NbTaZrN₃ (space group Imm2), uniaxially strained by +1% along [100], zero transverse strain | DFT-PBE | average nearest-neighbor distance ⟨d_NN⟩ 2.217 Å | distance from niobium to the closest atom in its first coordination shell 2.236 Å | longest center-to-vertex distance in the Nb coordination polyhedron 2.338 Å
AlMo₄Mg (space group C2/m) | revTPSS (remark: doubtful: it includes the strain energy of another functional's geometry) | ΔE_f 0.12 eV/atom
Pb₃CdCs₄Br₁₂ (space group Im3̄m), biaxially strained by +1.2% in the (001) plane | PET-OMat-S+D3(BJ) (machine-learned potential) | cell volume per atom 40.4 Å^3/atom
ordered Ge₀.₂₅Si₀.₇₅O₂ (space group C2/m), under 2 GPa pressure | PET-MAD-S 1.6 (machine-learned potential) | cell volume per atom 8.1 Å^3/atom
Heusler Ni₂FeSi | AM05 (remark: doubtful: it includes the strain energy of another functional's geometry) | ΔE_f -0.36 eV/atom
LuLaO₃ (space group P3m1), biaxially strained by +0.75% in the (0001) plane | DFT-PBEsol | a 3.757 Å | cell length c 5.805 Å | density 8.469 g/cm³ | average nearest-neighbor distance ⟨d_NN⟩ 2.257 Å | distance from lutetium to the closest atom in its first coordination shell 2.108 Å | longest center-to-vertex distance in the Lu coordination polyhedron 2.197 Å
ordered Hf₀.₂₅Zr₀.₇₅O₂ (space group Pmm2), -0.8% [010] uniaxial strain | RPBE | computed minimum direct band gap 4.221 eV
Lu₄O₃Te₃ (space group Cm) | DFT-PBE | density 7.907 g/cm³ | average nearest-neighbor distance ⟨d_NN⟩ 2.391 Å | a 16.05 Å | b-axis length 4.024 Å | cell length c 7.926 Å | conventional unit cell angle β 111.9 degrees
BN (space group P6₃/mmc), initialized in the NiAs-type phase | DFT-PBEsol | computed energy band gap 1.47 eV [lab value: BN (h-BN, P63/mmc): band gap 6.1 eV]
Al₃CdNi₁₂ (space group P4/mmm) | DFT-PBE | density 7.923 g/cm³ | average nearest-neighbor distance ⟨d_NN⟩ 2.515 Å | a 3.611 Å | cell length c 14.43 Å | Cd-site bond length averaged over the 12 nearest neighbours 2.630 Å
NaAgHgTe2 (space group P-4m2) | AM05 (remark: doubtful) | elastic constant C44 11.13 GPa | Hill-averaged Poisson ratio 0.376 | polycrystalline longitudinal sound velocity 2.811 km s⁻¹ | transverse wave speed c_T in a polycrystalline solid 1.252 km s⁻¹ | elastic-constant Debye temperature T_D 136.2 K
AlBN₂ (space group Cm) | DFT-PBEsol | distance from aluminum to the closest atom in its first coordination shell 1.858 Å | longest center-to-vertex distance in the Al coordination polyhedron 2.109 Å
Sn3GeO8 (space group C2/m), +1% biaxial strain in the (001) plane | DFT-PBE | effective mass of electrons 0.16 mₑ
ordered LiTa₀.₅Nb₀.₅O₃ (space group R3), biaxially strained by -1% in the (0001) plane | DFT-PBEsol | a 5.149 Å | cell length c 14.23 Å | density 5.849 g/cm³ | average nearest-neighbor distance ⟨d_NN⟩ 1.938 Å | distance from niobium to the closest atom in its first coordination shell 1.889 Å | longest center-to-vertex distance in the Nb coordination polyhedron 2.105 Å
V₅Ge₃ (space group I4/mcm), using the Mo₅Ge₃ cell parameters | PW91 | density of states within about 0.4 eV of the Fermi energy 0.920 states/eV per atom
ordered WS₀.₅Se₁.₅ (space group P3m1), uniaxially strained by -1.5% along [11̄00], zero transverse strain | PET-OMat-S+D3(BJ) (machine-learned potential) | strain-induced change in total energy 2.813 meV per atom | stress along the uniaxial loading direction (positive for tension) -3.156 GPa